Computed values

Crystal; Space group; Functional; Remark; Result
trigonal Sn3Si3C4Ge2; No. 156; PET-MAD-S 1.6 (machine-learned potential); -; "elastic stiffness c11 186.8 GPa; elastic stiffness c12 76.07 GPa; elastic stiffness c13 48.43 GPa; elastic stiffness c33 174.5 GPa; elastic stiffness c44 -20.27 GPa"
tetragonal KBiF6; No. 132; DFT-PBEsol; -; "elastic stiffness c11 27.46 GPa; elastic stiffness c12 18.16 GPa; elastic stiffness c13 14.18 GPa; elastic stiffness c33 21.23 GPa; elastic stiffness c44 -0.11 GPa"
tetragonal CoAl2; No. 139; EAM (force field); -; "elastic stiffness c11 41.94 GPa; elastic stiffness c12 81.02 GPa; elastic stiffness c13 66.77 GPa; elastic stiffness c33 152.9 GPa; elastic stiffness c44 35.65 GPa"
trigonal NiIn2; No. 164; MACE-MPA-0 (machine-learned potential); -; "elastic stiffness c11 49.71 GPa; elastic stiffness c12 45.79 GPa; elastic stiffness c13 38.53 GPa; elastic stiffness c33 110.7 GPa; elastic stiffness c44 3.79 GPa"
BaLa2FeO6; R-3; PET-OMat-S (machine-learned potential); -; "elastic stiffness c11 101.9 GPa; elastic stiffness c12 157.9 GPa; elastic stiffness c13 16.71 GPa; elastic stiffness c33 70.40 GPa; elastic stiffness c44 -108.8 GPa"
tetragonal SnHgS2; No. 115; PET-OMat-S (machine-learned potential); -; "elastic stiffness c11 48.42 GPa; elastic stiffness c12 34.60 GPa; elastic stiffness c13 37.78 GPa; elastic stiffness c33 45.59 GPa; elastic stiffness c44 -86.53 GPa"
cubic AuCu2Pt; No. 216; SevenNet-l3i5 (machine-learned potential); -; "elastic stiffness c11 121.4 GPa; elastic stiffness c12 159.8 GPa; elastic stiffness c44 37.02 GPa"
half-Heusler MnPdSb; F-43m; CHGNet 0.3.0 (machine-learned potential); -; "elastic stiffness c11 91.23 GPa; elastic stiffness c12 91.56 GPa; elastic stiffness c44 -7.22 GPa"
Nb3Si; Pm-3m; DFT-PBEsol; doubtful: the cell is unstable against strain in DFT; "elastic stiffness c11 123.2 GPa; elastic stiffness c12 223.8 GPa; elastic stiffness c44 82.90 GPa"
tetragonal AlNbO4; No. 115; DFT-PBE; doubtful: the cell is unstable against strain in DFT; "elastic stiffness c11 355.1 GPa; elastic stiffness c12 253.9 GPa; elastic stiffness c13 64.29 GPa; elastic stiffness c33 250.7 GPa; elastic stiffness c44 -1367 GPa"
rhombohedral Li2MgSi2O6; No. 148; rigid-ion Morse (force field); -; "elastic stiffness c11 196.0 GPa; elastic stiffness c12 147.9 GPa; elastic stiffness c13 -5.73 GPa; elastic stiffness c33 152.2 GPa; elastic stiffness c44 6.64 GPa"
trigonal B4Al2N5P; No. 156; MACE-MPA-0 (machine-learned potential); -; "elastic stiffness c11 447.4 GPa; elastic stiffness c12 165.7 GPa; elastic stiffness c13 70.05 GPa; elastic stiffness c33 417.3 GPa; elastic stiffness c44 -2.22 GPa"
tetragonal SnNiPF; No. 123; CHGNet 0.3.0 (machine-learned potential); -; "elastic stiffness c11 70.14 GPa; elastic stiffness c12 52.51 GPa; elastic stiffness c13 64.02 GPa; elastic stiffness c33 287.6 GPa; elastic stiffness c44 -1.14 GPa"
rhombohedral Rh3Cu3Sn2; No. 166; SevenNet-l3i5 (machine-learned potential); -; "elastic stiffness c11 194.2 GPa; elastic stiffness c12 151.8 GPa; elastic stiffness c13 95.05 GPa; elastic stiffness c33 220.4 GPa; elastic stiffness c44 3.41 GPa"
B2 TaRu; Pm-3m; DFT-r2SCAN; doubtful: the cell is unstable against strain in DFT; "elastic stiffness c11 117.1 GPa; elastic stiffness c12 346.2 GPa; elastic stiffness c44 87.32 GPa"
L21 MnCo2Sb; -; SevenNet-l3i5 (machine-learned potential); -; "elastic stiffness c11 160.4 GPa; elastic stiffness c12 168.5 GPa; elastic stiffness c44 78.62 GPa"